PET-OMat-S (machine-learned potential) predicts that MnRh5Ni2 (I4/mmm) has a lowest zone-center optical phonon frequency (negative if imaginary) of 112.8 1/cm.

SevenNet-l3i5 (machine-learned potential) gives Pu2SOH2 (P-4m2) a lowest zone-center optical phonon frequency (negative if imaginary) of -321.4 1/cm.

r2SCAN meta-GGA predicts that Ti₃IrN (Pm3̄m) has a lowest zone-center optical phonon frequency (negative if imaginary) of 82.15 1/cm.

SevenNet-0 (machine-learned potential) predicts that CsNa₂P (R3m) has a lowest zone-center optical phonon frequency (negative if imaginary) of 47.37 1/cm.

PET-OMAD-S+D3(BJ) (machine-learned potential) gives AsNS2Cl6 (Immm) a lowest zone-center optical phonon frequency (negative if imaginary) of 14.85 1/cm.

MACE-MPA-0 (machine-learned potential) predicts that RhPd₂Pt₂ (C2/m) has a lowest zone-center optical phonon frequency (negative if imaginary) of 96.48 1/cm.

MACE-MPA-0 (machine-learned potential) gives Zn2Ge (Fm-3m) a lowest zone-center optical phonon frequency (negative if imaginary) of 118.2 1/cm.

HSE06 hybrid DFT gives LaAu₂Zn₂ (I4/mmm) a lowest zone-center optical phonon frequency (negative if imaginary) of 55.37 1/cm.

MACE-MPA-0+D3(BJ) (machine-learned potential) gives MgCu₂I₄ (I4̄2m) a lowest zone-center optical phonon frequency (negative if imaginary) of 40.40 1/cm.

DFT (PBEsol) gives Ge₂SnSSe₂ (Imm2) (remark: doubtful: it relaxed to a cell whose proportions differ from the given one's by over 8%) a lowest zone-center optical phonon frequency (negative if imaginary) of -114.6 1/cm.

SevenNet-0 (machine-learned potential) gives Mo₂Ru₃IrCo₂ (Pmm2) a lowest zone-center optical phonon frequency (negative if imaginary) of 57.58 1/cm.

PET-MAD-S 1.6 (machine-learned potential) gives Pd₃Si₄ (R3̄m) a lowest zone-center optical phonon frequency (negative if imaginary) of 66.05 1/cm.

r2SCAN+D3(BJ) gives copper peroxide (CuO₂) (R3̄m) a lowest zone-center optical phonon frequency (negative if imaginary) of 259.0 1/cm.

DFT (PBEsol) predicts that In₂Al₄As₃Bi₃ (P3m1) has a lowest zone-center optical phonon frequency (negative if imaginary) of 19.06 1/cm.

DFT-LDA predicts that ordered GaSe₀.₅S₀.₅ (P3̄m1) has a lowest zone-center optical phonon frequency (negative if imaginary) of 16.56 1/cm.

SevenNet-0 (machine-learned potential) predicts that Sc2NbSbO8 (Cmmm) has a lowest zone-center optical phonon frequency (negative if imaginary) of 76.59 1/cm.